Compound & Symmetry & System & Method & Remark & Result \\
\hline
gaseous SeO(OH)2 & - & name: dihydroxooxoselenium & binary-encounter-Bethe (BEB) theory on Hartree-Fock orbitals with an ωB97M-V threshold & this method missed its lab check & peak electron-impact total ionization cross section (TICS) 7.71 Å² \\
ZrSi2 & Cmcm & Rh on Zr's site & DFT-r2SCAN & - & q_Bader(Rh) -1.16 e; magnetic moment on the Rh atom 0 μB; V_rel -2.7 Å³; nearest Rh–Si separation 2.35 angstrom \\
gas-phase protolysis TaH3Cp2 + HCl → TaH3CpCl + CpH & - & - & transition-state theory with Eckart tunneling on PW6B95-D3(BJ)//ωB97X-D3(BJ) & the same calculation in ωB97M-V missed its lab check on rates & log₁₀ of the rate coefficient in cm³ molecule⁻¹ s⁻¹ at 100 °C in the high-pressure limit -34.9; log₁₀ of the rate coefficient in cm³ molecule⁻¹ s⁻¹ at 200 °C in the high-pressure limit -30.2; log₁₀ of the rate coefficient in cm³ molecule⁻¹ s⁻¹ at 300 °C in the high-pressure limit -27.1; log₁₀ of the rate coefficient in cm³ molecule⁻¹ s⁻¹ at 400 °C in the high-pressure limit -25.0 \\
amorphous InGaZnO₄ cooled from the melt at 3 K/ps & - & O atom (neighbours Ga at 1.84 Å (which has 4 O), Zn at 2.02 Å (4 O), In at 2.18 Å (5 O), Zn at 2.20 Å (5 O)), non-defective cell, melt-quench realization 5, spectrum broadened by 1 eV, photon energies calibrated using the experimental ZnO peak & r2SCAN with half a core hole & such values missed their lab check; a learned potential made the glass & X-ray absorption onset E_onset at the O K edge (0.25 Mb criterion) 531.76 eV; centre of gravity of the oxygen K-edge X-ray absorption spectrum over 528–548 eV 538.74 eV; X-ray absorption peak energy Ep (O K edge, 1st of 2 peaks) 535.7 eV; O K-edge photoabsorption peak location (no. 2 of 2) 540.2 eV \\
clean Rh(111) single-crystal surface & - & ordered monolayer of the amine C8H19N (R-NH2 → RNH2*, R = octyl), 1-molecule cell, 5.36 molecules/nm² & optB88-vdW on rev-vdW-DF2 geometries & not checked against measurements; noisy by about 0.05 eV & φ (uncoated substrate) 5.46 eV \\
second intermediate in the aqueous cleavage of the Ge-Ge bond of GeH(GeH3)(OH)-GeH3 (a cluster model of germanium) by OH⁻ with N(CH3)4⁺ & - & 3 further explicit waters, etchant at 1 mol/L, its parts already together, associative path; at this point: with the bond broken and a new group on the center & ωB97M-V/SMD//B3LYP-D4 & - & intrinsic atomic orbital partial charge on the central germanium atom 1.02 e; IAO-derived partial atomic charge on the Ge being displaced -0.41 e \\
diamond (C) & - & substitutional technetium, total magnetic moment 1 μB for q = 0 and 0 μB for q = -1 & DFT-HSE06 & - & configuration-coordinate difference ΔQ between the q = 0 and q = -1 equilibrium geometries 0.18 amu^½ Å; largest single-atom relaxation between charge states 0 and -1 0.01 angstrom \\
bare θ-TaN(0001), ending in Ta & - & surface Ta atom (bonded to 3 N, and to Ru of the adsorbate; level with the adsorbate-free surface's top heavy atom; one of 3 alike) beside reacted RuO4 (split into Ru (on Ta) and 4 × O (on Ta)), coverage 1.12 per nm² & RPBE ΔSCF on r2SCAN+rVV10 geometries & its lab check passed, but had no case like this; the surface is metastable, as it has a lower form; its calibration, in a metal, may not carry over; other products may be lower & BE(Ta 4f7/2) relative to the Fermi edge with single-line experimental calibration 22.77 eV \\